Simulation summary

Q: What does rev-vdW-DF2//r²SCAN+rVV10 give for the etch step (*O)2Si(OH)2 + HF(g) + NH3(g) → (*O)SiF(OH)2 + *OH + NH3(g) (HF breaking the Si-O back bond, with NH3 as the proton's relay) on SiO2(0001) (α-quartz) with a surface hydroxyl density of 9.7 nm⁻² in the form of geminal silanols (1.44 nm² supercell) (remark: not checked against measurements)?
A: The pre-reaction coadsorption energy of both molecules, negative when bound is -1.21 eV, the ΔE_r from isolated reactants to desorbed products is 0.59 eV, the energy of reaction at the most favorable site found, from isolated reactants to desorbed products is -0.18 eV and the E(adsorbed products) − E(separated reactants) is 0.03 eV.

Q: What does rev-vdW-DF2//r²SCAN+rVV10 give for the etch step (*Si)3SiCl + H2O(g) + H2O(g) → (*Si)3Si(OH) + HCl(g) + H2O(g) (H2O replacing Cl, with a second H2O as the proton's relay) on Si(111), with one Cl on each top Si atom (1.15 nm² cell) (remark: not checked against measurements)?
A: The pre-reaction coadsorption energy of both molecules, negative when bound is -0.43 eV, the ΔE_r from isolated reactants to desorbed products is 0.12 eV, the E(adsorbed products) − E(separated reactants) is -0.50 eV and the ΔE_des for both gaseous products is 0.62 eV.